First-principles data

Crystal & Case & Method & Remark & Free-energy change ΔG from reactants to products at 25 °C [kJ/mol] \\
\hline
reaction HBr + Zn(OH)(TeH)(H$_{2}$O)$_{2}$ → ZnBr(OH)(H$_{2}$O)$_{2}$ + TeH$_{2}$ in aqueous solution & purely implicit solvation in pure water, undissociated molecules at 1 M & r2SCAN-D4/SMD//B3LYP-D4 & checked against only a few measurements & -48.3 \\